Within DFT-r2SCAN, tetragonal scandium chromium silver carbide Sc2CrAgC (P4/mmm) is found to have a volume-normalized absorption cross section of a small nanosphere in water (400–700 nm) of 19 μm²/μm³ and a volume-normalized absorption cross section of a small nanosphere in water (700–1350 nm) of 7.0 μm²/μm³.

LiAg2Ge (Fm-3m) was studied in DFT-r2SCAN, where its volume-normalized absorption cross section of a small nanosphere in water (400–700 nm) equals 25 μm²/μm³ and its volume-normalized absorption cross section of a small nanosphere in water (700–1350 nm) equals 3.8 μm²/μm³.

Within DFT-r2SCAN, fcc lithium is found to have a volume-normalized absorption cross section of a small nanosphere in water (400–700 nm) of 117 μm²/μm³ and a volume-normalized absorption cross section of a small nanosphere in water (700–1350 nm) of 0.73 μm²/μm³.

tetragonal Pd-Ta-Al compound Pd2TaAl (P4/mmm) was studied in DFT-r2SCAN, where its volume-normalized absorption cross section of a small nanosphere in water (400–700 nm) equals 23 μm²/μm³ and its volume-normalized absorption cross section of a small nanosphere in water (700–1350 nm) equals 5.5 μm²/μm³.

hexagonal W-Ru compound WRu7 (P-6m2) was studied in DFT-r2SCAN, where its volume-normalized absorption cross section of a small nanosphere in water (400–700 nm) equals 6.5 μm²/μm³ and its volume-normalized absorption cross section of a small nanosphere in water (700–1350 nm) equals 2.7 μm²/μm³.

monoclinic PtY4Te2S (P2/m) was studied in r2SCAN+rVV10, where its volume-normalized absorption cross section of a small nanosphere in water (400–700 nm) equals 13 μm²/μm³ and its volume-normalized absorption cross section of a small nanosphere in water (700–1350 nm) equals 14 μm²/μm³.

orthorhombic In-Sn compound In3Sn (Immm) was studied in DFT-r2SCAN, where its volume-normalized absorption cross section of a small nanosphere in water (400–700 nm) equals 4.0 μm²/μm³ and its volume-normalized absorption cross section of a small nanosphere in water (700–1350 nm) equals 0.94 μm²/μm³.

Within DFT-r2SCAN, NaRu2P2 (I4/mmm) is found to have a volume-normalized absorption cross section of a small nanosphere in water (400–700 nm) of 16 μm²/μm³ and a volume-normalized absorption cross section of a small nanosphere in water (700–1350 nm) of 8.0 μm²/μm³.

Y2PdGa7 (P4mm) was studied in DFT-r2SCAN, where its volume-normalized absorption cross section of a small nanosphere in water (400–700 nm) equals 11 μm²/μm³ and its volume-normalized absorption cross section of a small nanosphere in water (700–1350 nm) equals 3.4 μm²/μm³.

Rh2HfSn (I4/mmm) was studied in DFT-r2SCAN, where its volume-normalized absorption cross section of a small nanosphere in water (400–700 nm) equals 9.9 μm²/μm³ and its volume-normalized absorption cross section of a small nanosphere in water (700–1350 nm) equals 3.5 μm²/μm³.

Within DFT-r2SCAN, Sc3Pt2Ga (P4/mmm) is found to have a volume-normalized absorption cross section of a small nanosphere in water (400–700 nm) of 24 μm²/μm³ and a volume-normalized absorption cross section of a small nanosphere in water (700–1350 nm) of 5.7 μm²/μm³.

Within DFT-r2SCAN, orthorhombic scandium zirconium nitride ScZr2N3 (Immm) is found to have a volume-normalized absorption cross section of a small nanosphere in water (400–700 nm) of 53 μm²/μm³ and a volume-normalized absorption cross section of a small nanosphere in water (700–1350 nm) of 1.6 μm²/μm³.